According to r2SCAN+rVV10, thoreaulite (SnTa2O6) (gap: G0W0, wavelength: 589, thickness: 500) has a computed EP at the smallest direct gap of 0.00 eV. According to r²SCAN, KOsO4 in I41/a has a decomposition energy per O2 released of 2.06 eV per molecule and a relative mass loss Δm/m0 for the first O2 release step of 5.5 %.